Simulation summary

With r2SCAN on r2SCAN+rVV10 geometries, we obtain for a polar o-phase (Pca21) HfO₂ (111) film with 5 layers of metal ions and vacuum on both sides (polar axis c, with 6 H2O taken up on each face per 45 Å² cell) (remark: the same calculation in r2SCAN+rVV10 missed its lab check; includes the effect of the field from its faces' net charge) a binding energy per adsorbed H₂O relative to the pristine film (negative for favorable binding) of -0.998 eV.

With LDA on r2SCAN+rVV10 geometries, we obtain for a polar o-phase (Pca21) ZrO₂ (001) film with 6 layers of metal ions and vacuum on both sides (polar axis c, with 2 H2O taken up on each face and 1 × (H⁺ taken off on the positive face and H⁺ added on the negative face) per 27 Å² cell) (remark: not checked against measurements; rough, as the bare film leaves this phase) a reaction energy per cell of the bare film taking up H₂O (negative when exothermic) of -8.448 eV.

Calculations on a free-standing (100) film of 8 cation layers cut from tetragonal (P42/nmc) Hf0.5Zr0.5O2 (indexed on a 3.6 × 3.6 × 5.2 Å cell, Hf and Zr in alternate planes, with 5 H2O taken up on each face per 37 Å² cell) with LDA on r2SCAN+rVV10 geometries (remark: the same calculation in r2SCAN+rVV10 missed its lab check; rough, as the bare film leaves this phase) yield a binding energy per adsorbed H₂O relative to the pristine film (negative for favorable binding) of -1.331 eV.